| formula | symmetry | theory | formation energy [eV/atom] |
|---|---|---|---|
| rhombohedral potassium tin tribromide | R3c | r2SCAN+rVV10 | -1.27 |